We ran r²SCAN+rVV10 on SrBiSb2 (P4/mmm) and found that its magnitude of the Bi quadrupole coupling constant is 404 MHz, its Bi NQR frequency ν_NQR (highest line) is 67.3 MHz, its Sb-site Vzz is 30.0 ×10²¹ V/m², its asymmetry parameter η of the Sb EFG tensor is 0.02, its magnitude of the Sb quadrupole coupling constant is 393 MHz and its Sb NQR frequency ν_NQR (highest line) is 118 MHz.
We ran r2SCAN on GaLa₄Zn₂ (No. 166) and found that its magnitude of the Ga quadrupole coupling constant is 8.02 MHz and its Ga NQR frequency ν_NQR (highest line) is 4.01 MHz.
When GdO₆OsSr₂ (No. 14) is calculated with r2SCAN, the magnitude of the Gd quadrupole coupling constant is 76.4 MHz and the Gd NQR frequency ν_NQR (highest line) is 38.3 MHz.
When AlPtZn₂ (No. 59) is calculated with r2SCAN, the magnitude of the Al quadrupole coupling constant is 3.96 MHz and the Al NQR frequency ν_NQR (highest line) is 1.19 MHz.
When Ba₃MnMo₂O₉ (No. 5) is calculated with r²SCAN+U, the magnitude of the Mo quadrupole coupling constant is 2.39 MHz and the Mo NQR frequency ν_NQR (highest line) is 0.680 MHz.
We ran r2SCAN on LuBiO3 (R-3) and found that its magnitude of the Bi quadrupole coupling constant is 325 MHz, its Bi NQR frequency ν_NQR (highest line) is 54.1 MHz, its O-site Vzz is 3.87 ×10²¹ V/m², its asymmetry parameter η of the O EFG tensor is 0.74, its magnitude of the O quadrupole coupling constant is 2.40 MHz and its O NQR frequency ν_NQR (highest line) is 0.662 MHz.
When Sr2GaAl (P21/m) is calculated with r2SCAN, the magnitude of the Al quadrupole coupling constant is 4.30 MHz and the Al NQR frequency ν_NQR (highest line) is 1.29 MHz.
When BeC₂Th₂ (No. 139) is calculated with r2SCAN, the magnitude of the Be quadrupole coupling constant is 1.37 MHz, the Be NQR frequency ν_NQR (highest line) is 0.684 MHz, the C-site Vzz is 0.09 ×10²¹ V/m² and the asymmetry parameter η of the C EFG tensor is 0.00.
When BiCrO₄ (No. 65) is calculated with r²SCAN+U, the magnitude of the Cr quadrupole coupling constant is 10.8 MHz and the Cr NQR frequency ν_NQR (highest line) is 5.59 MHz.
We ran r2SCAN on CuLa₂Pd₄Si₃ (No. 115) and found that its magnitude of the Cu quadrupole coupling constant is 23.8 MHz and its Cu NQR frequency ν_NQR (highest line) is 11.9 MHz.
We ran r²SCAN+rVV10 on CrS₅SeTa₂ (No. 8) and found that its magnitude of the Ta quadrupole coupling constant is 1753 MHz, its Ta NQR frequency ν_NQR (highest line) is 374 MHz, its Se-site Vzz is 14.2 ×10²¹ V/m² and its asymmetry parameter η of the Se EFG tensor is 0.33.
We ran r²SCAN+rVV10 on Au2BiSb2 (R-3m) and found that its magnitude of the Sb quadrupole coupling constant is 165 MHz and its Sb NQR frequency ν_NQR (highest line) is 49.4 MHz.
When Ca₂MgPd₅Zn₂ (No. 127) is calculated with r2SCAN, the magnitude of the Mg quadrupole coupling constant is 3.46 MHz, the Mg NQR frequency ν_NQR (highest line) is 1.04 MHz, the Zn-site Vzz is -5.04 ×10²¹ V/m², the asymmetry parameter η of the Zn EFG tensor is 0.20, the magnitude of the Zn quadrupole coupling constant is 14.9 MHz and the Zn NQR frequency ν_NQR (highest line) is 4.42 MHz.
We ran r²SCAN+rVV10 on NSeTa (No. 166) and found that its magnitude of the N quadrupole coupling constant is 0.498 MHz, its N NQR frequency ν_NQR (highest line) is 0.373 MHz, its Se-site Vzz is -4.21 ×10²¹ V/m² and its asymmetry parameter η of the Se EFG tensor is 0.00.
When K₃S₆ScZr₂ (No. 12) is calculated with r2SCAN, the magnitude of the Zr quadrupole coupling constant is 4.37 MHz and the Zr NQR frequency ν_NQR (highest line) is 1.31 MHz.
When H₂Mn₂O₆S (No. 15) is calculated with r²SCAN+U, the magnitude of the H quadrupole coupling constant is 0.275 MHz, the H NQR frequency ν_NQR (highest line) is 0.208 MHz, the S-site Vzz is -0.90 ×10²¹ V/m², the asymmetry parameter η of the S EFG tensor is 0.66, the magnitude of the S quadrupole coupling constant is 1.51 MHz and the S NQR frequency ν_NQR (highest line) is 0.807 MHz.
We ran r²SCAN+rVV10 on TaMoSe2S2 (P-6m2) and found that its magnitude of the Mo quadrupole coupling constant is 3.76 MHz, its Mo NQR frequency ν_NQR (highest line) is 1.13 MHz, its Se-site Vzz is -10.3 ×10²¹ V/m², its asymmetry parameter η of the Se EFG tensor is 0.00, its S-site Vzz is -3.18 ×10²¹ V/m² and its asymmetry parameter η of the S EFG tensor is 0.00.
When CuHfInSe₃ (No. 63) is calculated with r2SCAN, the magnitude of the In quadrupole coupling constant is 29.3 MHz, the In NQR frequency ν_NQR (highest line) is 4.80 MHz, the Hf-site Vzz is 6.81 ×10²¹ V/m², the asymmetry parameter η of the Hf EFG tensor is 0.75, the magnitude of the Hf quadrupole coupling constant is 555 MHz and the Hf NQR frequency ν_NQR (highest line) is 112 MHz.
We ran r²SCAN+rVV10 on CaSb₃Zn₃ (No. 176) and found that its magnitude of the Zn quadrupole coupling constant is 3.11 MHz, its Zn NQR frequency ν_NQR (highest line) is 0.900 MHz, its Sb-site Vzz is 5.05 ×10²¹ V/m², its asymmetry parameter η of the Sb EFG tensor is 0.60, its magnitude of the Sb quadrupole coupling constant is 66.3 MHz and its Sb NQR frequency ν_NQR (highest line) is 18.7 MHz.
We ran r²SCAN+rVV10 on ordered Cs₀.₅Na₀.₅SnBr₃ (No. 146) and found that its magnitude of the Na quadrupole coupling constant is 0.227 MHz and its Na NQR frequency ν_NQR (highest line) is 0.113 MHz.
We ran r2SCAN on ordered BaPd₃In₀.₅Al₀.₅ (No. 12) and found that its magnitude of the In quadrupole coupling constant is 433 MHz, its In NQR frequency ν_NQR (highest line) is 72.0 MHz, its Al-site Vzz is -4.31 ×10²¹ V/m², its asymmetry parameter η of the Al EFG tensor is 0.05, its magnitude of the Al quadrupole coupling constant is 15.3 MHz and its Al NQR frequency ν_NQR (highest line) is 4.58 MHz.
We ran r²SCAN+U on LiNiO₄Pt (No. 74) and found that its magnitude of the Ni quadrupole coupling constant is 19.4 MHz and its Ni NQR frequency ν_NQR (highest line) is 9.89 MHz.
When Sc2Pt9Zn (P4/mmm) is calculated with r2SCAN, the magnitude of the Zn quadrupole coupling constant is 0.771 MHz and the Zn NQR frequency ν_NQR (highest line) is 0.231 MHz.
We ran r2SCAN on FeTi₂Zr (No. 123) and found that its magnitude of the Ti quadrupole coupling constant is 5.34 MHz, its Ti NQR frequency ν_NQR (highest line) is 1.14 MHz, its Fe-site Vzz is -0.32 ×10²¹ V/m² and its asymmetry parameter η of the Fe EFG tensor is 0.00.
We ran r2SCAN on ZrPd9In2 (P4/mmm) and found that its magnitude of the In quadrupole coupling constant is 12.4 MHz and its In NQR frequency ν_NQR (highest line) is 2.07 MHz.
We ran r²SCAN+U on CsGaNpBr6 (P312) and found that its magnitude of the Ga quadrupole coupling constant is 1.71 MHz, its Ga NQR frequency ν_NQR (highest line) is 0.853 MHz, its Br-site Vzz is 9.90 ×10²¹ V/m², its asymmetry parameter η of the Br EFG tensor is 0.89, its magnitude of the Br quadrupole coupling constant is 73.9 MHz and its Br NQR frequency ν_NQR (highest line) is 41.6 MHz.
We ran r²SCAN+rVV10 on chalcopyrite As₂CdSn and found that its magnitude of the As quadrupole coupling constant is 112 MHz and its As NQR frequency ν_NQR (highest line) is 60.7 MHz.
We ran r2SCAN on Ba₃Ga₂Ge₂ (No. 12) and found that its magnitude of the Ge quadrupole coupling constant is 50.5 MHz and its Ge NQR frequency ν_NQR (highest line) is 7.83 MHz.
When As₃BaNi₄ (No. 123) is calculated with r2SCAN, the magnitude of the Ni quadrupole coupling constant is 5.08 MHz and the Ni NQR frequency ν_NQR (highest line) is 2.57 MHz.
We ran r2SCAN on Ga₂ScZn (No. 63) and found that its magnitude of the Zn quadrupole coupling constant is 6.76 MHz, its Zn NQR frequency ν_NQR (highest line) is 1.89 MHz, its Ga-site Vzz is 4.56 ×10²¹ V/m², its asymmetry parameter η of the Ga EFG tensor is 0.25, its magnitude of the Ga quadrupole coupling constant is 18.8 MHz and its Ga NQR frequency ν_NQR (highest line) is 9.52 MHz.
When KNaPuCl6 (P-31c) is calculated with r²SCAN+U, the magnitude of the Na quadrupole coupling constant is 0.462 MHz, the Na NQR frequency ν_NQR (highest line) is 0.241 MHz, the Cl-site Vzz is 5.94 ×10²¹ V/m², the asymmetry parameter η of the Cl EFG tensor is 0.37, the magnitude of the Cl quadrupole coupling constant is 11.7 MHz and the Cl NQR frequency ν_NQR (highest line) is 6.00 MHz.
When BrIPu (No. 12) is calculated with r²SCAN+rVV10, the magnitude of the Br quadrupole coupling constant is 16.1 MHz and the Br NQR frequency ν_NQR (highest line) is 8.86 MHz.